| compound | system | functional | atomic charge of Co from Bader analysis [e] | total net charge on the ligands (Bader) [e] | outward relaxation of the Co atom [Å] | length of the shortest bond between Co and a surface atom [Å] | remaining back-bond count of the Co atom to the surface |
|---|---|---|---|---|---|---|---|
| (110) surface of CoF2 | top Co atom (originally bonded to 5 F) carrying 1 acac (the surface has 1 F fewer), 1.25 nm² supercell | r2SCAN+rVV10 | 1.53 | -0.67 | 0.11 | 2.01 | 5 |